compound, symmetry, case, functional, workfunction [eV]
(11-20)-oriented MoSiC2 surface, P3m1, t_film = 9.4 Å, vdW-DF, 4.54